## Nb5Si3 in I4/mcm, No. 140
BLYP results
ΔHf: -0.5 eV/atom
observed: formation enthalpy = -451.87 kJ/mol (298 K)